| Formula | Space group | Functional | Theoretical E_g [eV] |
|---|---|---|---|
| SiTi2Zn | Pmmm, No. 47 | optB88-vdW | 0.00 |